HfZrSe4 (space group P21/m) by PBE+D3(BJ) => average layer spacing d_avg 6.056 Å
WC-type tantalum monoarsenide, neutral arsenic-site vacancy, 36 atoms per supercell by rev-vdW-DF2 => electronic DOS in a window of about ±0.4 eV centered on the Fermi energy 0.268 states/eV per atom
Mo2Ni2W (space group #12) by DFT (PBE) => unit cell dimension a 8.804 Å, b-axis lattice constant 2.633 Å, length of lattice vector c 6.675 Å, ρ 11.77 g cm⁻³, average nearest-neighbor distance 2.604 Å, conventional-cell β 115.9 deg
copper aluminum selenide (space group #38), freestanding sheet, thickness of 3 layers by rev-vdW-DF2 => average nearest-neighbor distance 2.502 Å, distance between the outermost atomic planes 16.20 Å, average layer spacing d_avg 6.507 Å
GeHfN8Si2Sn2 (space group #6) by PET-OMat-S (machine-learned potential) => heat of formation -0.49 eV per atom
O8TaTi2V (space group #71) by DFT (PBEsol) (remark: doubtful: it includes the strain energy of another functional's geometry) => heat of formation -2.85 eV per atom
Ga2GeLi2Si (space group #115), neutral silicon-site vacancy, 24 atoms per supercell, pure elements as reference by optB88-vdW (remark: doubtful: it includes the strain energy of another functional's geometry) => formation enthalpy 1.14 eV
HgSeTeZn (space group #156), substitutional bromine impurity at the tellurium site, 1-in-9 replacement by DFT (PBEsol) => unit cell dimension a 4.258 Å, length of lattice vector c 7.206 Å, average distance from the impurity site to the 4 nearest atoms 2.906 Å, relative change in volume per atom -0.181 %
MoReS2Se2 (space group #11) by DFT (LDA) => electronic DOS in a window of about ±0.4 eV centered on the Fermi energy 0.403 states/eV per atom
Ge3C (space group P3m1), Ga substituting for Ge (next to 4 Ge), 1 in 27 by SCAN => electronic DOS in a window of about ±0.4 eV centered on the Fermi energy 0.191 states/eV per atom
FeMoP (001) surface (space group #62), d_slab = 13.3 Å by DFT (PBEsol) (remark: doubtful) => average nearest-neighbor distance 2.279 Å, slab thickness between the outermost nuclei 11.89 Å, separation of the closest pair of atoms 2.194 Å
NbSSe (space group #186) by MS2 => electronic DOS in a window of about ±0.2 eV centered on the Fermi energy 0.849 states/eV per atom